Simulation summary

At the optPBE-vdW level, Li2ScInS4 (P2221) (remark: doubtful) shows a directionally averaged hole effective mass (harmonic mean) of 1.493 m_0.
According to TPSS, AlGa5P4As2 (Cm) has a directionally averaged hole effective mass (harmonic mean) of 0.213 m_0.
According to mBJ, BiScPb2O6 (R-3) (uniaxial [0001] strain of +1.5%, laterally clamped) has a directionally averaged hole effective mass (harmonic mean) of 1.429 m_0.
According to rev-vdW-DF2, SnPtSe3 (C2/m) has a directionally averaged hole effective mass (harmonic mean) of 1.301 m_0.